First-principles data

Rh2O3(II)-type indium(III) oxide(100) surface, 8.0 Å thick film by DFT (PBEsol) → E_surf 1.13 J m-2